DFT results

We ran DFT (r2SCAN) on As1 S4 Sc4 (space group C2/m) (+3% uniaxial strain along [100]) and found that its unit-cell parameter a is 12.81 Å, its b-axis length is 3.701 Å, its c is 9.201 Å, its density is 3.402 g/cm^3, its mean nearest-neighbour (NN) spacing is 2.587 Å and its distance from scandium to the closest atom in its first coordination shell is 2.536 Å.